Computed values

When Cs2CrF4 (No. 14) is calculated with r2SCAN+U+rVV10, the ΔH_f is -2.87 eV/atom.
We ran r2SCAN+D4 on P2S2F3 (No. 8) and found that its ΔH_f is -1.48 eV/atom.